First-principles data

Compound & Space group & Theory & Result \\
\hline
CoFe$_4$Zr$_5$ & P4/mmm & DFT (r2SCAN) & plasma frequency 3.27 eV; rms Fermi velocity 3.65 ×10⁵ m/s; resistivity times mean free path 18.1 ×10⁻¹⁶ Ω m²; lowest plasma frequency 2.89 eV; highest plasma frequency 3.45 eV; resistivity times mean free path along best axis 16.0 ×10⁻¹⁶ Ω m² \\
Co2NiAl & I-4m2 & DFT (r2SCAN) & plasma frequency 6.73 eV; rms Fermi velocity 5.16 ×10⁵ m/s; resistivity times mean free path 8.11 ×10⁻¹⁶ Ω m²; lowest plasma frequency 6.67 eV; highest plasma frequency 6.76 eV; resistivity times mean free path along best axis 7.62 ×10⁻¹⁶ Ω m² \\
Y5MgRu4 & P4/mmm & DFT (r2SCAN) & plasma frequency 4.86 eV; rms Fermi velocity 5.66 ×10⁵ m/s; resistivity times mean free path 12.5 ×10⁻¹⁶ Ω m²; lowest plasma frequency 4.81 eV; highest plasma frequency 4.97 eV; resistivity times mean free path along best axis 11.8 ×10⁻¹⁶ Ω m² \\
BeCoNpP$_2$ & I$\bar{4}$m2 & DFT (r2SCAN) & plasma frequency 3.26 eV; rms Fermi velocity 3.42 ×10⁵ m/s; resistivity times mean free path 17.5 ×10⁻¹⁶ Ω m²; lowest plasma frequency 3.18 eV; highest plasma frequency 3.41 eV; resistivity times mean free path along best axis 17.4 ×10⁻¹⁶ Ω m² \\
Bi$_4$Y$_5$Te & Immm & r2SCAN+rVV10 & plasma frequency 3.01 eV; rms Fermi velocity 6.71 ×10⁵ m/s; resistivity times mean free path 37.6 ×10⁻¹⁶ Ω m²; lowest plasma frequency 2.85 eV; highest plasma frequency 3.17 eV; resistivity times mean free path along best axis 34.7 ×10⁻¹⁶ Ω m² \\
Pd2Pt6Ga & P42/mnm & DFT (r2SCAN) & plasma frequency 4.64 eV; rms Fermi velocity 3.51 ×10⁵ m/s; resistivity times mean free path 9.34 ×10⁻¹⁶ Ω m²; lowest plasma frequency 4.54 eV; highest plasma frequency 4.69 eV; resistivity times mean free path along best axis 8.97 ×10⁻¹⁶ Ω m² \\
InLaGe$_2$ & P4$_2$mc & DFT (r2SCAN) & plasma frequency 2.73 eV; rms Fermi velocity 5.48 ×10⁵ m/s; resistivity times mean free path 40.6 ×10⁻¹⁶ Ω m²; lowest plasma frequency 1.47 eV; highest plasma frequency 3.18 eV; resistivity times mean free path along best axis 30.9 ×10⁻¹⁶ Ω m² \\
Bi$_2$Rb$_3$As & C2/c & r2SCAN+rVV10 & plasma frequency 2.40 eV; rms Fermi velocity 5.05 ×10⁵ m/s; resistivity times mean free path 46.8 ×10⁻¹⁶ Ω m²; lowest plasma frequency 0.83 eV; highest plasma frequency 3.76 eV; resistivity times mean free path along best axis 20.7 ×10⁻¹⁶ Ω m² \\
Pt$_4$Ni$_3$Nb$_2$ & C2/m & DFT (r2SCAN) & plasma frequency 3.33 eV; rms Fermi velocity 3.19 ×10⁵ m/s; resistivity times mean free path 14.9 ×10⁻¹⁶ Ω m²; lowest plasma frequency 2.63 eV; highest plasma frequency 3.65 eV; resistivity times mean free path along best axis 12.4 ×10⁻¹⁶ Ω m² \\
AuNiSr$_2$P$_2$ & P$\bar{6}$m2 & DFT (r2SCAN) & plasma frequency 3.51 eV; rms Fermi velocity 6.16 ×10⁵ m/s; resistivity times mean free path 27.1 ×10⁻¹⁶ Ω m²; lowest plasma frequency 0.25 eV; highest plasma frequency 4.29 eV; resistivity times mean free path along best axis 18.3 ×10⁻¹⁶ Ω m² \\
Ca3In2 & C2/c & DFT (r2SCAN) & plasma frequency 2.61 eV; rms Fermi velocity 3.69 ×10⁵ m/s; resistivity times mean free path 29.5 ×10⁻¹⁶ Ω m²; lowest plasma frequency 2.33 eV; highest plasma frequency 2.90 eV; resistivity times mean free path along best axis 26.2 ×10⁻¹⁶ Ω m² \\
Ga$_2$In$_5$Y$_4$ & P2/m & DFT (r2SCAN) & plasma frequency 3.61 eV; rms Fermi velocity 4.94 ×10⁵ m/s; resistivity times mean free path 19.6 ×10⁻¹⁶ Ω m²; lowest plasma frequency 2.50 eV; highest plasma frequency 4.70 eV; resistivity times mean free path along best axis 12.0 ×10⁻¹⁶ Ω m² \\
TiNb2Pd & F-43m & DFT (r2SCAN) & plasma frequency 3.39 eV; rms Fermi velocity 3.69 ×10⁵ m/s; resistivity times mean free path 16.6 ×10⁻¹⁶ Ω m² \\
YTe$_2$ & P4/nmm & r2SCAN+rVV10 & plasma frequency 4.97 eV; rms Fermi velocity 13.3 ×10⁵ m/s; resistivity times mean free path 27.3 ×10⁻¹⁶ Ω m²; lowest plasma frequency 0.28 eV; highest plasma frequency 6.08 eV; resistivity times mean free path along best axis 18.2 ×10⁻¹⁶ Ω m² \\
GaAuPd$_2$ & Fmmm & DFT (r2SCAN) & plasma frequency 2.96 eV; rms Fermi velocity 6.09 ×10⁵ m/s; resistivity times mean free path 35.8 ×10⁻¹⁶ Ω m²; lowest plasma frequency 2.46 eV; highest plasma frequency 3.19 eV; resistivity times mean free path along best axis 30.3 ×10⁻¹⁶ Ω m² \\
Zn$_3$MnSr$_2$Ge$_4$ & P$\bar{4}$m2 & DFT (r2SCAN) & plasma frequency 4.24 eV; rms Fermi velocity 9.94 ×10⁵ m/s; resistivity times mean free path 30.8 ×10⁻¹⁶ Ω m²; lowest plasma frequency 0.41 eV; highest plasma frequency 5.18 eV; resistivity times mean free path along best axis 20.7 ×10⁻¹⁶ Ω m² \\
Fr2KCu2Cl6 & C2/m & r2SCAN+rVV10 & plasma frequency 0.63 eV; rms Fermi velocity 0.78 ×10⁵ m/s; resistivity times mean free path 105 ×10⁻¹⁶ Ω m²; lowest plasma frequency 0.11 eV; highest plasma frequency 1.05 eV; resistivity times mean free path along best axis 38.7 ×10⁻¹⁶ Ω m² \\
Mn$_9$Ta$_2$Zr & R$\bar{3}$m & DFT (r2SCAN) & plasma frequency 1.17 eV; rms Fermi velocity 1.15 ×10⁵ m/s; resistivity times mean free path 44.8 ×10⁻¹⁶ Ω m²; lowest plasma frequency 1.05 eV; highest plasma frequency 1.23 eV; resistivity times mean free path along best axis 41.3 ×10⁻¹⁶ Ω m² \\
HgAg$_2$Cs$_3$Cl$_9$ & P$\bar{3}$m1 & r2SCAN+rVV10 & plasma frequency 2.12 eV; rms Fermi velocity 4.23 ×10⁵ m/s; resistivity times mean free path 50.9 ×10⁻¹⁶ Ω m²; lowest plasma frequency 2.04 eV; highest plasma frequency 2.16 eV; resistivity times mean free path along best axis 50.3 ×10⁻¹⁶ Ω m² \\
PrCoIn$_5$ & P4/mmm, No. 123 & DFT (r2SCAN) & plasma frequency 4.10 eV; rms Fermi velocity 6.86 ×10⁵ m/s; resistivity times mean free path 20.5 ×10⁻¹⁶ Ω m²; lowest plasma frequency 3.25 eV; highest plasma frequency 4.47 eV; resistivity times mean free path along best axis 17.5 ×10⁻¹⁶ Ω m² \\
Al$_3$Mg$_9$Sr & C2/m & DFT (r2SCAN) & plasma frequency 4.63 eV; rms Fermi velocity 7.21 ×10⁵ m/s; resistivity times mean free path 17.9 ×10⁻¹⁶ Ω m²; lowest plasma frequency 4.00 eV; highest plasma frequency 5.51 eV; resistivity times mean free path along best axis 13.8 ×10⁻¹⁶ Ω m² \\
PuPaNa$_2$Te$_4$ & P2/m & r2SCAN+rVV10 & plasma frequency 0.79 eV; rms Fermi velocity 1.10 ×10⁵ m/s; resistivity times mean free path 95.4 ×10⁻¹⁶ Ω m²; lowest plasma frequency 0.60 eV; highest plasma frequency 0.88 eV; resistivity times mean free path along best axis 78.7 ×10⁻¹⁶ Ω m² \\
FeMn$_2$Ta$_3$ & P4/mmm & DFT (r2SCAN) & plasma frequency 3.90 eV; rms Fermi velocity 3.72 ×10⁵ m/s; resistivity times mean free path 14.6 ×10⁻¹⁶ Ω m²; lowest plasma frequency 3.85 eV; highest plasma frequency 3.93 eV; resistivity times mean free path along best axis 13.9 ×10⁻¹⁶ Ω m² \\
Ag$_4$Te$_3$S$_8$ & R$\bar{3}$m & DFT (r2SCAN) & plasma frequency 1.21 eV; rms Fermi velocity 3.01 ×10⁵ m/s; resistivity times mean free path 117 ×10⁻¹⁶ Ω m²; lowest plasma frequency 0.87 eV; highest plasma frequency 1.35 eV; resistivity times mean free path along best axis 101 ×10⁻¹⁶ Ω m² \\